Mg2HgZnS4 (P3m1), (11-20) surface, 9.9 Å film
functional: PET-MAD-S 1.6+D3(BJ) (machine-learned potential)
surface energy: 0.60 J/m²

CuAu-ordered copper indium sulfide (P-4m2, #115), substitutional Ru on the In site, 1 out of 8
functional: HSE06
calculated widest gap near the Fermi level: 0.770 eV
calculated gap between filled and empty levels: 0.770 eV
net spin moment of the cell: 1 μB
largest spin moment on one atom: 0.637 μB
experiment: undoped CuInS2 (chalcopyrite, I-42d): band gap = 1.43 eV

Si6CGe5 (C2)
functional: r²SCAN+D3(BJ)-ATM
calculated widest gap near the Fermi level: 0.377 eV
calculated gap between filled and empty levels: 0.377 eV

(0 1 0) IrNi$_5$Zn$_6$ surface (Cmmm, #65), 6.1 Å thin film
functional: HSE06
calculated band gap: 0.00 eV

BaRhB (P4/nmm), (101) surface, 10.8 Å film
functional: HSE06
remark: doubtful: it includes the strain energy of another functional's geometry
surface energy: 0.89 J/m²

lithium sodium carbonate (NaLiCO$_3$) (P6$_3$/mmc, #194)
functional: HSE06
density: 2.076 g/cm³
mean distance to the nearest neighbour: 1.659 Å
lattice constant a: 5.062 Å
lattice constant c: 6.483 Å
mean distance from Na to its 6 nearest neighbours: 2.310 Å
mean distance from Li to its 6 nearest neighbours: 2.538 Å

TaFeCo$_4$ (F-43m, #216), neutral Fe-on-Co antisite, periodic cell with 24 atoms
functional: HISS
density of states within about 0.4 eV of the Fermi level: 0.227 states/eV per atom
spin polarisation near the Fermi level: 18.36 %
net spin moment of the cell: 36.89 μB
largest spin moment on one atom: 3.247 μB

Co4Pt5Cu (P4/mmm), Fe substituting for Co (site 2 of 2), 25% Fe
functional: r2SCAN
density of states within about 0.4 eV of the Fermi level: 0.718 states/eV per atom
spin polarisation near the Fermi level: -54.82 %
net spin moment of the cell: 11.06 μB
largest spin moment on one atom: 3.283 μB